Calculated properties

PBE gives AlAg2Mg (space group #225) a lattice constant a of 6.520 Å, a density of 6.400 g/cm³, a mean distance to the nearest neighbour of 2.823 Å and a shortest distance between two atoms of 2.823 Å.
PBEsol predicts that a neutral Sn monovacancy in cubic barium metastannate (space group #221) (40 atoms per supercell) has a mean outward shift of the defect site's first shell of neighbours of 0.089 Å and a largest shift of a host atom of 0.131 Å.
LDA predicts that Zr2N2ClBr (space group #160) has a bulk modulus of 60 GPa.
LDA gives a (110)-oriented surface of zincblende boron monophosphide (film 6.4 angstroms in thickness) a surface energy of 2.38 J/m2.
PBE gives ZrHfPbSrO6 (space group #160) (remark: doubtful) an electron effective mass of 0.45 m_e.
SevenNet-0 (machine-learned potential) predicts that Fe2Sr3O5 (space group #71) has a bulk modulus of 87 GPa.
PBEsol predicts that a Sn atom occupying a Si lattice site (site 2 of 2) in Ti3TaSi4 (space group #47) (6.25% Sn doping) has a density of states within about 0.4 eV of the Fermi level of 0.600 states/eV per atom.
r2SCAN predicts that HfSSe (space group P3m1) (remark: doubtful: it includes the strain energy of another functional's geometry) has a formation energy of -1.68 eV/atom.